adsorbed SiF2CH3 on Si-terminated C54-TiSi2(111)
functional: rev-vdW-DF2
shortest bond from adsorbate Si to surface Ti: 2.70 Å
shortest bond from adsorbate Si to surface Si: 2.87 Å
C-H bond length within the adsorbate: 1.10 Å
C-Si bond length within the adsorbate: 1.88 Å
Si-F bond length within the adsorbate: 1.64 Å

SiH3F on the Si/Ti-terminated (0001) surface of Ti5Si3
functional: rev-vdW-DF2
remark: the program warned about an electronic state
shortest bond from adsorbate Si to surface Ti: 2.58 Å
shortest bond from adsorbate H to surface Ti: 1.86 Å
F-Si bond length within the adsorbate: 1.62 Å
Si-H bond length within the adsorbate: 1.64 Å